Calculations on tetragonal LaRhGe(110) surface [I41md] (6.1 Å thin film) with BEEF-vdW (remark: doubtful: it includes the strain energy of another functional's geometry) yield a surface formation energy of 0.98 J/m^2.
Calculations on hexagonal SrRuGe3(11-20) surface [P63/mmc] (6.1 Å thin film) with DFT-HSE06 (remark: doubtful: it includes the strain energy of another functional's geometry) yield a surface formation energy of 0.75 J/m^2.